Formula & System & Functional & Remark & Core-level Al 2p3/2 binding-energy shift (relative to the substrate's own line) [eV] \\
\hline
AlN(0001) with 3/4 ML of F (1 ML = one per top-layer Al atom) & surface Al atom (bonded to 3 N, and to Cl of the adsorbate; 1.8 Å below the adsorbate-free surface's top heavy atom) beside intact adsorbed AlMe2Cl, surface concentration Γ = 1.00 nm⁻² & PBEsol ΔSCF on r2SCAN+rVV10 geometries & its lab check passed, but had no case like this; the slab has an unscreened polarization field; the slab's own field lowers the top's lines by roughly 0.55 eV against the substrate's; at best metastable, as a reacted form is lower; a bond of the surface opens & 0.30 \\
bare α-Al2O3(0001) & surface Al atom (bonded to 3 O, and to C of the adsorbate; 0.3 Å above the adsorbate-free surface's top heavy atom) beside the adsorbed product of the step CCTBA → CO* + C11H10Co2O5* (CCTBA dissociates at its Co-C bond), coverage 0.73 per nm² & PBEsol ΔSCF on r2SCAN+rVV10 geometries & its lab check passed, but had no case like this; the product may have lower forms & 0.06 \\